Computed values

1. Co8RhPt (space group P4/m): optB88-vdW (remark: doubtful: it includes the strain energy of another functional's geometry) energy relative to the composition-weighted average of Co4Pt and Co4Rh in their I4/m forms 1.061 meV per atom